LaAu5Ga2Sn [P4/mmm]
functional: HSE12s
density of states within about 0.4 eV of the Fermi level: 0.337 states/eV per atom

Sc3FeSi3 [C2/m], Ni substituting for Fe, 1 in 6
functional: HSE06
density of states within about 0.4 eV of the Fermi level: 0.400 states/eV per atom